Computed values

At the r²SCAN molecular dynamics level, the recoil ejection of Ir from the surface of Ir(111) without adsorbates (E_recoil = 9.783 eV, directed along the outward normal, on the topmost Ir (9 Ir–Ir bonds to the slab), A_cell = 0.76 nm², T = 0 K, single run) shows a greatest force pulling the Ir back of 3.70 eV/Å, a rise of the Ir at the greatest force of 1.86 Å, an angle of its flight from the normal (as the Ir comes clear) of 1 degrees, a kinetic energy of its lateral motion (as the Ir comes clear) of 0.00 eV, a kinetic energy of the slab (as the Ir comes clear) of 0.18 eV and a largest displacement in the slab (as the Ir comes clear) of 0.09 Å.